Compound & Space group & Functional & Density of states within about 0.4 eV of the Fermi level [states/eV per atom] & Spin polarisation near the Fermi level [%] & Largest spin moment on one atom [μB] \\
\hline
orthorhombic Ta₃TiRu₂Rh₂Co₄Al₄ & Fmm2, No. 42 & r²SCAN & 0.340 & 95.08 & 1.278 \\